DFT results

We ran r²SCAN on HSE06 geometries on Ta on Hf's site next to Y on Hf's site in monoclinic HfO2 (P21/c) (charge -1, spin 1/2, about C1 symmetry) and found that its total spin population on the Hf atoms is 0.10 electrons, its total spin population on the O atoms is 0.26 electrons, its total spin population on the Ta atoms is 0.64 electrons and its total spin population on the Y atoms is 0.00 electrons. When W incorporated on the Hf sublattice neighboring Y incorporated on the Hf sublattice (W_Hf–Y_Hf) in HfZrO4 (Pc) (polar orthorhombic polymorph, (001) planes occupied alternately by hafnium and zirconium, defect with net charge 0, electron spin 1/2 and symmetry close to C1) is calculated with PBEsol on HSE06 geometries, the total spin population on the Hf atoms is 0.01 electrons, the total spin population on the O atoms is 0.26 electrons, the total spin population on the W atoms is 0.67 electrons, the total spin population on the Y atoms is 0.00 electrons and the total spin population on the Zr atoms is 0.07 electrons.